single Co adatom on Al(111) with 0.25 ML Mo substituted into the top layer by PBEsol (remark: functionals disagree on its spin; the added element's arrangement is assumed) → distance to the nearest Al atom (at the easiest hop's saddle) 2.25 Å, height above the clean surface's outermost atom (at the easiest hop's saddle) 1.50 Å, Bader charge (at the easiest hop's saddle) -1.41 e, magnitude of its Hirshfeld spin moment (at the easiest hop's saddle) 1.19 μB